gaseous SeH(SMe), name: hydrido(methanethiolato)selenium by binary-encounter-Bethe (BEB) theory on G0W0 levels//ωB97X-D3(BJ) (remark: not checked against measurements) => E(σ_max) for electron-impact ionization 61 eV
gaseous NCl2Br, name: bromodichloroamine by binary-encounter-Bethe (BEB) theory on G0W0 levels//ωB97X-D3(BJ) (remark: not checked against measurements) => E(σ_max) for electron-impact ionization 70 eV
gaseous AlH(NMe3), name: hydrido(trimethylamine)aluminium by binary-encounter-Bethe (BEB) theory on G0W0 levels//ωB97X-D3(BJ) (remark: not checked against measurements) => E(σ_max) for electron-impact ionization 62 eV
gaseous Se(NH2)(OtBu), name: amido(tert-butoxo)selenium by binary-encounter-Bethe (BEB) theory on G0W0 levels//ωB97X-D3(BJ) (remark: not checked against measurements) => E(σ_max) for electron-impact ionization 73 eV
gaseous Ge(NHMe)(NEtMe), name: (ethylmethylamido)(methylamido)germanium by binary-encounter-Bethe (BEB) theory on G0W0 levels//ωB97X-D3(BJ) (remark: not checked against measurements) => E(σ_max) for electron-impact ionization 70 eV
gaseous GaF2, name: gallium difluoride by binary-encounter-Bethe (BEB) theory on G0W0 levels//ωB97X-D3(BJ) (remark: not checked against measurements) => E(σ_max) for electron-impact ionization 112 eV
gaseous SiH2FCl, name: chlorofluorosilane by binary-encounter-Bethe (BEB) theory on G0W0 levels//ωB97X-D3(BJ) (remark: not checked against measurements) => E(σ_max) for electron-impact ionization 78 eV
gaseous MgCp(SH), name: (cyclopentadienyl)(sulfanyl)magnesium by binary-encounter-Bethe (BEB) theory on G0W0 levels//ωB97X-D3(BJ) (remark: not checked against measurements) => E(σ_max) for electron-impact ionization 64 eV
gaseous AlBrI2, name: bromodiiodoaluminium by binary-encounter-Bethe (BEB) theory on G0W0 levels//ωB97X-D3(BJ) (remark: not checked against measurements) => E(σ_max) for electron-impact ionization 54 eV
gaseous IF4, name: iodine tetrafluoride by binary-encounter-Bethe (BEB) theory on G0W0 levels//ωB97X-D3(BJ) (remark: not checked against measurements) => E(σ_max) for electron-impact ionization 106 eV
gaseous SiMeI, name: iodo(methyl)silicon by binary-encounter-Bethe (BEB) theory on G0W0 levels//ωB97X-D3(BJ) (remark: not checked against measurements) => E(σ_max) for electron-impact ionization 56 eV
gaseous BH2Br, name: bromoborane by binary-encounter-Bethe (BEB) theory on G0W0 levels//ωB97X-D3(BJ) (remark: not checked against measurements) => E(σ_max) for electron-impact ionization 63 eV
gaseous C2N2, name: cyanogen by binary-encounter-Bethe (BEB) theory on G0W0 levels//ωB97X-D3(BJ) (remark: not checked against measurements) => E(σ_max) for electron-impact ionization 88 eV
gaseous TeH(tBu), name: (tert-butyl)hydridotellurium by binary-encounter-Bethe (BEB) theory on G0W0 levels//ωB97X-D3(BJ) (remark: not checked against measurements) => E(σ_max) for electron-impact ionization 64 eV
gaseous PMe2(OSiMe3), name: dimethyl(trimethylsiloxy)phosphine by binary-encounter-Bethe (BEB) theory on G0W0 levels//ωB97X-D3(BJ) (remark: not checked against measurements) => E(σ_max) for electron-impact ionization 70 eV
gaseous Al(CH2Ph)Cl2, name: (benzyl)dichloroaluminium by binary-encounter-Bethe (BEB) theory on G0W0 levels//ωB97X-D3(BJ) (remark: not checked against measurements) => E(σ_max) for electron-impact ionization 70 eV